Simulation summary

According to SG4, a (110) slab of InSc$_{2}$Mg (space group Pmmm) (film thickness 7.7 Å) (remark: doubtful: it includes the strain energy of another functional's geometry) has a surface energy of 1.22 J/m².

According to r2SCAN, a (001) slab of Cu$_{6}$Pd$_{5}$Fe (space group Immm) (film thickness 11.5 Å) (remark: doubtful: it includes the strain energy of another functional's geometry) has a surface energy of 1.56 J/m².

According to HSE06, the (100) surface of RhPt5 (space group Cmmm) (7.8 Å film) (remark: doubtful: it includes the strain energy of another functional's geometry) has a surface energy of 2.04 J/m².

At the LDA level, the (110) surface of Ru3Pt5 (space group P4/mmm) (7.7 Å film) (remark: doubtful: it includes the strain energy of another functional's geometry) shows a surface energy of 3.02 J/m².

At the r2SCAN+SOC level, the (100) surface of BaZn2Sb2 (space group P4/nmm) (7.6 Å film) (remark: doubtful: it includes the strain energy of another functional's geometry) shows a surface energy of 0.42 J/m².

At the SOGGA level, the (010) surface of Au2ZnAl2 (space group Pmmn) (6.5 Å film) (remark: doubtful: it includes the strain energy of another functional's geometry) shows a surface energy of 1.23 J/m².

According to r2SCAN+rVV10, a (010) slab of WZrMn$_{2}$O$_{8}$ (space group Cmmm) (film thickness 3.5 Å) (remark: not the ground state) has a surface energy of 0.70 J/m².

At the r2SCAN+SOC level, the (11-20) surface of Sc2AsSe (space group R-3m) (3.8 Å film) (remark: doubtful: it includes the strain energy of another functional's geometry) shows a surface energy of 1.08 J/m².